First-principles data

When a free-standing (011) film of 8 cation layers cut from monoclinic (P21/c) Hf0.5Zr0.5O2 (Hf and Zr in alternate planes, with 1 × (O replaced by 2 Cl) on each face per 38 Å² cell) is calculated with r²SCAN+rVV10 (remark: not checked against measurements), the layer-averaged cation Bader charge (cation layer 7, numbered from the side with the higher vacuum level) is 2.65 e and the layer-averaged cation Bader charge (cation layer 8, numbered from the side with the higher vacuum level) is 2.60 e.